Simulation summary

Calculations on Zr2SiAsS2 (P-4m2) with r2SCAN yield a heat of formation of -1.32 eV/atom.